* tetragonal In$_2$ZnMg$_3$ (space group #123), (001) surface, top layer Mg, then Zn and, on the other side, top layer In, then Mg: r2SCAN mean surface energy γ 0.72 J m⁻², isotropic part of the mean tensile surface stress 0.2 N/m
* cubic CuMg3O4(110) surface (space group Pm-3m, No. 221), outermost layer CuMgO2, subsurface Mg2O2 and, on the other side, outermost layer Mg2O2, subsurface CuMgO2: r2SCAN mean surface energy γ 2.24 J m⁻², isotropic part of the mean tensile surface stress 1.8 N/m